DFT results

| Formula | Space group | Case | Method | Density of states within about 0.4 eV of the Fermi energy [states/eV per atom] |
|---|---|---|---|---|
| monoclinic Sc₃ZrO₆ | P2₁/m | bromine-for-oxygen substitution (Br_O) (site 2 of 6), substituted fraction x = 1/24 | HSE06 | 0.063 |